First-principles data

We ran GGA-PBEsol on a neutral N vacancy in Zr3NO in R-3 (30-atom cell) and found that its density of states within about 0.4 eV of the Fermi level is 0.465 states/eV per atom.
When Sr₂IrPtSi₂ in P4̄m2 is calculated with GGA-PBEsol, the density of states within about 0.4 eV of the Fermi level is 0.398 states/eV per atom.
We ran HSE12s on the (001) surface plane of Pt₂Pd₅ in C2/m (d_slab = 12.2 Å) (remark: doubtful: it includes the strain energy of another functional's geometry) and found that its surface energy is 1.54 J/m2.
We ran GGA-PBEsol on the (112̄0) surface plane of KRhSe₂ in R3m (d_slab = 7.7 Å) and found that its calculated band gap is 0.31 eV.
When the (110) surface plane of Hf₂PdAu₃ in P4mm (d_slab = 4.9 Å) is calculated with HISS (remark: doubtful: it includes the strain energy of another functional's geometry), the surface energy is 1.50 J/m2.
When an Au(Mo) center (site 1 of 2) in β-magnesium molybdate (on 1 of 4 sublattice sites) is calculated with SCAN, the net spin moment of the cell is 3 μB and the largest spin moment on one atom is 0.700 μB.
We ran r²SCAN+rVV10 on ordered Sr₀.₅Ca₀.₅CuP in P3̄m1 and found that its volume is 19.2 Å³/atom.
When the (110) surface plane of VMo in Pm3̄m (d_slab = 6.4 Å) is calculated with HSE, the density of states within about 0.2 eV of the Fermi level is 0.945 states/eV per atom.
We ran r²SCAN+D3(BJ) on a V(Ag)⁰ center (site 2 of 2) in Sc₃PdAg₃O₈ in C2/m (supercell of 30 atoms) (remark: doubtful) and found that its net spin moment of the cell is 0.471 μB and its largest spin moment on one atom is 0.088 μB.
We ran MACE-MPA-0 (machine-learned potential) on BaMnP₂S₈ in P3̄ and found that its lowest optical phonon at the zone centre (negative if imaginary) is 55.24 cm⁻¹.
We ran r²SCAN+D3(BJ) on the (100) surface plane of orthorhombic CaVO₃ (d_slab = 10.6 Å) and found that its calculated band gap is 0.00 eV.
We ran GGA-PBEsol on RaCd₂P₂ in P3̄m1 (remark: without LO-TO splitting) and found that its highest zone-center phonon frequency is 258 cm-1.
We ran r²SCAN on Pb2Bi2AsPO10 in P1 and found that its volume is 15.7 Å³/atom.
When Y₂FeC₄ in Ibam is calculated with HSE12, the density of states within about 0.4 eV of the Fermi level is 0.056 states/eV per atom.
When the (110) surface of Tl4InBr5 in I4/m (7.3 Å film) is calculated with HSE, the calculated band gap is 3.05 eV.
When the (100) surface plane of MgLaY in I4mm (d_slab = 9.4 Å) is calculated with r²SCAN, the surface energy is 0.89 J/m2.